Calculated properties

formula & space group & system & functional & vibrational energy ħω of B in the fixed host (lowest of three modes) [meV] & vibrational energy ħω of B in the fixed host (middle of three modes) [meV] & vibrational energy ħω of B in the fixed host (highest of three modes) [meV] \\
\hline
MoSi2 & I4/mmm & interstitial B, most stable site, B next to 4 Si and 4 Mo & DFT (r2SCAN) & 62 & 86 & 86 \\